Simulation summary

antimony oxysulfide, freestanding sheet by PBEsol -> theoretical E_gap 1.81 eV
monoclinic Ga2AlSbAs2 (Cm), -1% (001) biaxial strain by SCAN -> theoretical E_gap 0.78 eV